Relaxed structures from a DFT study of the aqueous cleavage of the Si-Si bond of Si(OH)3-Si(SiH3)3 (a cluster model of silicon) by OH⁻; 3 further explicit waters

They can include metastable forms and fragments. Learned potentials proposed many of the starting structures.

The reactants' complex (19 H, 7 O and 5 Si atoms, charge -1, singlet), relaxed in B3LYP-D4 in a continuum of water:
31
pbc="F F F"
O -0.372 0.608 -2.615
Si -0.801 0.657 -1.012
O -2.443 0.432 -1.103
O -0.352 1.98 -0.242
Si 0.141 -1.233 0.049
Si 2.479 -1.114 0.113
Si -0.426 -3.217 -1.057
Si -0.571 -1.436 2.271
O 2.111 2.765 -0.626
O 2.238 1.401 -2.982
O -1.521 2.424 2.053
O -3.657 0.894 1.324
H 0.566 0.855 -2.809
H -2.933 0.553 -0.253
H 1.163 2.468 -0.426
H 2.934 0.1 0.845
H 3.07 -2.298 0.797
H 3.055 -1.056 -1.259
H 0.156 -4.419 -0.397
H 0.065 -3.196 -2.463
H -1.903 -3.4 -1.098
H 0.029 -2.629 2.93
H -2.051 -1.573 2.356
H -0.182 -0.24 3.068
H 2.655 2.36 0.065
H 2.311 1.9 -2.126
H 2.829 0.639 -2.878
H -1.023 2.264 1.186
H -0.983 1.997 2.736
H -2.917 1.437 1.703
H -3.667 0.08 1.851

The products' complex (19 H, 7 O and 5 Si atoms, charge -1, singlet), relaxed in B3LYP-D4 in a continuum of water:
31
pbc="F F F"
O -0.893 2.561 -0.095
Si 0.554 2.536 -0.745
O 1.754 2.015 0.264
O 1.105 4.004 -1.313
Si 0.052 -1.598 -0.219
Si 2.385 -1.522 -0.442
Si -0.928 -2.321 -2.222
Si -0.485 -3.065 1.53
O -2.707 1.22 -1.489
O 1.086 0.842 2.655
O 0.605 1.621 -2.136
O -1.487 1.542 2.216
H -0.483 -0.258 0.122
H 1.509 1.523 1.084
H 1.348 4.655 -0.639
H 2.809 -0.675 -1.586
H 2.88 -2.905 -0.684
H 3.028 -1.016 0.798
H -0.614 -1.38 -3.33
H -2.406 -2.41 -2.087
H -0.409 -3.666 -2.587
H 0.036 -4.428 1.242
H 0.124 -2.592 2.803
H -1.957 -3.158 1.723
H -2.864 0.404 -0.993
H 0.112 1.029 2.601
H 1.161 -0.119 2.751
H -0.232 1.2 -2.381
H -2.033 1.724 -0.941
H -1.784 2.27 2.781
H -1.265 1.967 1.319

An intermediate (19 H, 7 O and 5 Si atoms, charge -1, singlet), relaxed in B3LYP-D4 in a continuum of water:
31
pbc="F F F"
O -2.302 0.392 0.179
Si -1.276 -0.751 -0.722
O -2.425 -1.967 -0.435
O -1.36 0.329 -2.031
Si 0.506 -0.503 0.833
Si -0.189 -0.175 3.046
Si 2.045 -2.271 0.865
Si 1.839 1.363 0.345
O -0.287 -1.837 -1.779
O 1.828 -0.908 -3.199
O -1.011 3.074 -1.821
O -1.869 2.941 0.866
H -2.766 -0.034 0.913
H -2.215 -2.816 -0.85
H -0.854 0.027 -2.799
H -0.843 1.151 3.224
H 0.951 -0.239 4.004
H -1.175 -1.211 3.466
H 2.956 -2.194 2.042
H 1.361 -3.595 0.922
H 2.898 -2.275 -0.356
H 2.235 1.383 -1.091
H 1.146 2.645 0.64
H 3.098 1.348 1.143
H -0.06 -2.695 -1.393
H 2.19 -0.171 -2.686
H 1.078 -1.251 -2.646
H -1.257 3.205 -0.88
H -1.122 2.102 -1.935
H -2.002 1.975 0.653
H -1.12 2.957 1.481

An intermediate (19 H, 7 O and 5 Si atoms, charge -1, singlet), relaxed in B3LYP-D4 in a continuum of water:
31
pbc="F F F"
O -1.073 -1.065 1.608
Si -0.641 0.399 2.188
O -0.408 1.45 0.937
O 0.688 0.194 3.124
Si 1.725 -0.059 -1.044
Si 0.865 -2.164 -1.639
Si 3.093 0.23 -2.93
Si 3.393 -0.922 0.366
O -1.727 1.078 3.191
O -4.005 1.947 2.008
O -2.63 -1.033 -0.611
O -2.778 1.73 -0.459
H -1.629 -1.096 0.784
H 0.244 1.133 0.241
H -3.703 1.982 1.07
H 0.491 -2.984 -0.446
H 1.749 -3.055 -2.458
H -0.401 -2.063 -2.437
H 3.992 1.42 -2.804
H 4.005 -0.906 -3.28
H 2.297 0.478 -4.173
H 4.14 -2.142 -0.08
H 4.456 0.081 0.688
H 2.825 -1.308 1.703
H -2.577 1.417 2.802
H -2.748 -0.061 -0.724
H 1.395 -0.382 2.794
H -4.223 2.863 2.239
H -2.132 -1.319 -1.394
H -1.873 1.792 -0.073
H -2.808 2.366 -1.19
